When Li3MnV(P2O7)2 (space group P1) is calculated with r2SCAN+U, the volume per atom is 11.8 A^3/atom.